Simulation summary

When AuKO (I4/mmm) is calculated with r2SCAN, the average Bader volume per K atom is 19.9 Å³, the average Bader volume per Au atom is 29.5 Å³ and the average Bader volume per O atom is 14.0 Å³.
We ran r2SCAN+rVV10 on C4H4N4O2 (Pccn) and found that its electron effective mass m* is 4.80 m_e.